With HSE06, we obtain for monoclinic PbCd2ZnSe4 (Pm, no. 6) a V/N of 29 Å3/atom.